Calculated properties

Compound	Theory	Remark	Thermochemical onset at 0 K [eV]
the gas-phase dissociative electron attachment e⁻ + Rh(MeCp)2 → Rh(MeCp) + MeCp⁻	PBE0-D3(BJ)//ωB97X-D3(BJ)	not checked against measurements	2.20
gas-phase dissociative ionization e⁻ + SiF3(SMe) → SiF2(SMe) + F⁺ + 2 e⁻	ωB97M-V//ωB97X-D3(BJ)	not checked against measurements	24.31
the gas-phase dissociative ionization e⁻ + InMe(SMe) → InMe⁺ + SMe + 2 e⁻	CCSD(T)//ωB97X-D3(BJ)	not checked against measurements	8.94
gas-phase H$_2$O⁺ formation via e⁻ + LaCl$_3$(OH$_2$) → LaCl$_3$ + H$_2$O⁺ + 2e⁻	ωB97M-V//ωB97X-D3(BJ)	not checked against measurements	13.49
P⁻ + NH$_2$ channel in DEA to P(NH$_2$) in the gas phase	PBE0-D3(BJ)//ωB97X-D3(BJ)	not checked against measurements; a ground state's spin is unsure	2.42
the gas-phase dissociative electron attachment e⁻ + GaOF → GaO + F⁻	r2SCAN-D4//ωB97X-D3(BJ)	not checked against measurements	1.34
reaction MoOI$_2$(g) + e⁻ → MoI$_2$(g) + O⁻(g)	r2SCAN-D4//ωB97X-D3(BJ)	not checked against measurements	5.21
loss of Cl⁻ from IrCl2Br on gas-phase electron attachment to leave neutral IrClBr	ωB97M-V//ωB97X-D3(BJ)	not checked against measurements	-1.18
dissociative ionization of gas-phase HfF$_2$Cl by electron impact to give HfFCl⁺ + F + 2e⁻	r2SCAN-D4//ωB97X-D3(BJ)	not checked against measurements	14.40
reaction Li(OH)(g) + e⁻ → Li(g) + OH⁺(g) + 2e⁻	ωB97M-V//ωB97X-D3(BJ)	not checked against measurements	17.36
gas-phase dissociative ionization e⁻ + GeHMeCl2 → GeMeCl2 + H⁺ + 2 e⁻	CCSD(T)//ωB97X-D3(BJ)	not checked against measurements	17.09
gas-phase dissociative ionization e⁻ + Zr(OtBu)2 → Zr(OtBu)⁺ + OtBu + 2 e⁻	ωB97M-V//ωB97X-D3(BJ)	not checked against measurements; spin-contaminated	10.86